SnSi₂CGe₂ in Cm, monoclinic by revPBE → density of states within about 0.2 eV of the Fermi level 0.140 states/eV per atom
SnWO5 in Pmn21, +1.5% uniaxial strain along [100] by PBE → volume 15 Å³/atom
PbHfO₂S in P4/mmm, tetragonal, at 15 GPa by PBE → change in volume -10.05 %
BaSrZr₂O₆ in P4/mmm, tetragonal, (001)-plane biaxial strain: +0.75% by rigid-ion Morse (force field) → energy relative to the unstrained cell 2.146 meV/atom, mean in-plane stress, positive in tension 3.088 GPa
ordered Si₀.₂₅Ge₀.₇₅O₂ in Immm, orthorhombic, at 4.5 GPa by rigid-ion Morse (force field) → volume 9 Å³/atom
Ge₅SSeTe₃ in Cm, monoclinic by r²SCAN → mean electron effective mass 0.21 m_e
Mg2PI in P3m1 by PBE → density 3.345 g/cm³, mean distance to the nearest neighbour 2.663 Å, lattice constant a 4.056 Å, lattice constant c 7.194 Å, mean distance from the I site to its 4 nearest neighbours 3.032 Å
bcc elemental iron by LDA → density of states within about 0.2 eV of the Fermi level 1.016 states/eV per atom, mean Fermi velocity 4.110 10⁵ m/s, spin polarisation near the Fermi level 38.09 %, largest spin moment on one atom 2.053 μB; vs expt.: ordered moment = 2.175 μB (α, for Fe, 300 K, spin moment)
CSi₂O₆ in C222, orthorhombic by HSE06 → theoretical band gap 7.9 eV
tetragonal lead(II) titanate in P4mm, tetragonal, -0.8% strain applied along the [110] axis by PBE → hole mass (harmonic mean over directions) 0.487 m_e
ordered MoS₀.₅Se₁.₅ in P3m1, trigonal, (0001)-plane biaxial strain: +1.5% by MS2 → theoretical smallest direct gap 1.008 eV
K₂Sr₃La₂O₇ in Immm, orthorhombic, -1.2% strain applied along the [100] axis by PBEsol → longest distance from O to its first shell of neighbours 2.823 Å, mean transverse strain 0.325 %
AuPdZn₂ in Fm3̄m, cubic by PBE → bulk modulus 130 GPa
CaSrNb2O6 in P4/mmm by MACE-MPA-0 (machine-learned potential) → shear modulus (Hill average) 68.24 GPa, Young's modulus (Hill average) 181.9 GPa, elastic constant C11 354.0 GPa, elastic constant C12 97.78 GPa, elastic constant C13 93.88 GPa, elastic constant C33 354.8 GPa
SnSi₂C₃ in I4̄m2, tetragonal by PBEsol → lowest optical phonon at the zone centre (negative if imaginary) 182.2 cm⁻¹, mean electronic relative permittivity 7.979
trigonal yttrium oxide fluoride, (0001)-plane biaxial strain: +1.2% by PBEsol → mean electron effective mass 1.33 m_e
ZrN (zirconium(III) nitride) in P6₃/mmc, hexagonal, -0.5% strain applied along the [0001] axis by rev-vdW-DF2 → density of states within about 0.2 eV of the Fermi level 0.262 states/eV per atom, energy relative to the unstrained cell 0.410 meV/atom, uniaxial stress, positive in tension -2.428 GPa
TiTaRu₂ in P4/mmm, tetragonal by PET-OMat-S (machine-learned potential) (remark: without LO-TO splitting) → highest zone-center phonon frequency 270 cm-1
YSc₂Ga₂N₅ in Imm2, orthorhombic, -0.8% strain applied along the [001] axis by r2SCAN+D3(BJ) → volume 11 Å³/atom
InGaAl₂N₄ in Pm, monoclinic by PBEsol → volume 12 Å³/atom
Mg (elemental magnesium) in C2/m, monoclinic by PET-OMat-S (machine-learned potential) → elastic Debye temperature 368.0 K; vs expt.: Mg (P63/mmc): Debye temperature = 406 K
VTaC₂ in R3̄m, rhombohedral, (0001)-plane biaxial strain: +1% by MS2 → density of states within about 0.2 eV of the Fermi level 0.422 states/eV per atom, mean Fermi velocity 4.939 10⁵ m/s
Cs₂MgAsI in Ima2, orthorhombic by LDA → formation energy -0.9 eV/atom
NbMoS₄, sheet by r2SCAN+SOC → density of states within about 0.2 eV of the Fermi level 0.410 states/eV per atom